ωB97M(2)//PBE0-D3(BJ) gives the gas-phase reaction BH2(NEt2) → BH2(NHEt) + C2H4 (remark: not checked against measurements) a heat of reaction at 298 K (ΔH, negative if exothermic) of 80.8 kJ/mol.
PBE0-D3(BJ) predicts that the gas-phase reaction CH2CHC(O)CHCHCCH → CHCCHCHCO + CH2CH (remark: not checked against measurements) has a ΔH_rxn at 298 K of 348.7 kJ/mol and a ΔrS at 298 K, 1 bar of 192 J/(mol K).
CCSD(T)//PBE0-D3(BJ) predicts that the gas-phase reaction SiHMe(OEt)2 → SiH2Me(OEt) + MeCHO (remark: not checked against measurements) has a heat of reaction at 298 K (ΔH, negative if exothermic) of 179.5 kJ/mol.
r2SCAN-D4//ωB97X-D3(BJ) gives the gas-phase abstraction Rh(Me-amd)(CO)2 + H → Rh(CH3NC(CH3)NCH2)(CO)2 + H2 (Me-amd: N,N'-dimethylacetamidinate) (remark: the same calculation in ωB97M-V missed its lab check on transition metals' reaction enthalpies) a heat of reaction ΔH at 298 K of -89.8 kJ/mol.
ωB97M(2)//PBE0-D3(BJ) gives the gas-phase reaction CoBr2 + NH3 → CoBr(NH2) + HBr (remark: not checked against measurements) a heat of reaction at 298 K (ΔH, negative if exothermic) of 114.7 kJ/mol.
ωB97M-V//PBE0-D3(BJ) gives the gas-phase reaction SiHCl3 → SiHCl2 + Cl (remark: not checked against measurements) a ΔH_rxn at 298 K of 467.2 kJ/mol.
PW6B95-D3(BJ)//ωB97X-D3(BJ) gives the homogeneous gas-phase protolytic reaction between PtCl2(CO)2 and CH3OH producing Pt(CH3O)Cl(CO)2 and HCl (remark: the same calculation in ωB97M-V missed its lab check on transition metals' reaction enthalpies) a heat of reaction ΔH at 298 K of 74.3 kJ/mol.
r2SCAN-D4//PBE0-D3(BJ) predicts that the gas-phase reaction SiMe3(OMe) + NH3 → SiMe3(NH2) + MeOH (remark: not checked against measurements) has a heat of reaction at 298 K (ΔH, negative if exothermic) of 52.0 kJ/mol.
r2SCAN-D4//ωB97X-D3(BJ) predicts that the gas-phase silylation Cu(dmap)2 + SiH4 → Cu(SiH3)(dmap) + Hdmap (Hdmap: 1-dimethylamino-2-propanol, dmap: 1-dimethylamino-2-propoxide) (remark: not checked against measurements) has a heat of reaction ΔH at 298 K of 109.5 kJ/mol.
RPBE//PBE0-D3(BJ) predicts that the gas-phase reaction Al(C2H5)I2 → Al(C2H5)I + I (remark: not checked against measurements) has a ΔH_rxn at 298 K of 300.2 kJ/mol.
ωB97M-V//PBE0-D3(BJ) gives the gas-phase reaction cyclo[CH(CH3)CH2CH2CH2CH2] → cyclo[CH(CH3)CH2CH2CHCH] + H2 (remark: not checked against measurements) a ΔH_rxn at 298 K of 118.0 kJ/mol.
CCSD(T)//ωB97X-D3(BJ) gives the homogeneous gas-phase protolytic reaction between BCl3 and (CH3)2NNH2 producing BCl2NHN(CH3)2 and HCl a heat of reaction ΔH at 298 K of -58.6 kJ/mol.